## EuNbF6 (space group R-3m)
DFT (r2SCAN) results
equilibrium crystal shape (ECS) elongation: 1
flatness of the Wulff polyhedron: 1.06
area-weighted mean surface energy from the Wulff construction: 0.26 J/m^2
formation energy of a 5-nanometer particle: -3.527 eV atom⁻¹

## NpOS (space group P4/nmm)
DFT (r2SCAN) results
equilibrium crystal shape (ECS) elongation: 1
flatness of the Wulff polyhedron: 1.45
largest {hkl} Wulff area fraction: 34 %
area-weighted mean surface energy from the Wulff construction: 0.95 J/m^2
formation energy of a 5-nanometer particle: -2.720 eV atom⁻¹
Wadell sphericity of the Wulff polyhedron: 0.91